rev-vdW-DF2 run on amorphous SiO2 surface carrying 4.1 × 10¹⁴ OH/cm², band of the O-H stretch of weakly hydrogen-bonded OH bonded to Si (one mode per cell) at the reacting site before the step O-H* + HfCl4 → O-HfCl3* + HCl, in-plane cell area of 1.5 nm² (remark: one small patch, and a learned potential made the glass) finished: mean length of the stretching bonds = 0.978 Å
rev-vdW-DF2 run on Si(100)-(2×1), with one NH2 and one H on each dimer, and every NH2 on the same side of the row, band of the antisymmetric N-H stretch of NH2 bonded to Si (4 modes per cell) at the reacting site before the step N-H* + MoO2Cl2 → N-MoO2Cl* + HCl, 1.2 nm² cell finished: mean length of the stretching bonds = 1.024 Å